Simulation summary

Crystal; Space group; Theory; Remark; Net moment [μB per atom]
tetragonal KAuSn3; I4mm, No. 107; PBE; -; 0.00
orthorhombic NaHgCl3; Pnma, No. 62; HSE06+D3; -; 0.00
KAlGe; P4/nmm; r2SCAN; -; 0.00
orthorhombic BeSiN2; -; r²SCAN+rVV10; -; 0.00
KLiS; P4/nmm; r²SCAN+rVV10; -; 0.00
Hf5Sn3H8; P4/mmm; r2SCAN; -; 0.00
trigonal CdAs2O6; P-31m, No. 162; r2SCAN; -; 0.00
rhombohedral ordered Hg0.4Cd0.6Cl2; R-3m, No. 166; r²SCAN+rVV10; -; 0.00
trigonal Hf(HPO3)2; P-3m1, No. 164; r2SCAN; -; 0.00
tetragonal RuIr2Zn; I-4m2, No. 119; r2SCAN; -; 0.00
tetragonal La3Nb2N6; I4/mmm, No. 139; LDA; -; 0.00
tetragonal PrZrGe; I4/mmm, No. 139; r²SCAN+rVV10; 4f moments left out; 0.53
orthorhombic YBi2O2Cl5; Cmcm, No. 63; HSE06+D3; -; 0.00
ScAlN2; R-3m; r2SCAN; -; 0.00
AcIrGe; P4/nmm; r²SCAN+rVV10; -; 0.00
orthorhombic Cs2S2; Immm, No. 71; r²SCAN+rVV10; -; 0.00